trigonal Ge₃Si (P3m1), (11-20) surface plane, film thickness: 7.9 Å, termination: H by PBEsol -> valence band maximum below the vacuum level 4.69 eV